Calculated properties

- PdAg5 (Cmmm): r2SCAN+SOC (remark: doubtful: it includes the strain energy of another functional's geometry) formation enthalpy -0.05 eV atom⁻¹
- Si2S3 (R-3): DFT-LDA theoretical bandgap energy 0.41 eV
- In2BiTe (R-3m), neutral Bi-on-In antisite, 28-atom cell: r2SCAN meta-GGA mean outward displacement of first-shell atoms from the defect site 0.086 Å, largest displacement of a host atom 0.132 Å
- Ge6STe5 (P1), neutral antisite Te on the Ge sublattice (TeGe) (site 5 of 6), 24-atom supercell, referenced to the pure elements: r2SCAN meta-GGA (remark: doubtful: it includes the strain energy of another functional's geometry) E_f 1.14 eV